Simulation summary

Zn4P6ON12 (space group I-43m), O antisite on the N site; r2SCAN with HSE06 band edges; emission width at 300 K (hole capture at charge 0): 0.65 eV
diamond cubic Si (space group Fd-3m), interstitial Mo; r2SCAN with HSE06 band edges; emission width at 300 K (electron capture at charge +1): 0.16 eV
TlSbP2S6 (space group P21), As on S's site, site 2a at 0.17 0.41 0.52; r2SCAN+rVV10 with HSE06 band edges; emission width at 300 K (hole capture at charge -2): 0.43 eV
wurtzite BeSe, Cu atom occupying a Be lattice site; r2SCAN with HSE06 band edges (remark: further charges may be stable); emission width at 300 K (electron capture at charge 0): 0.26 eV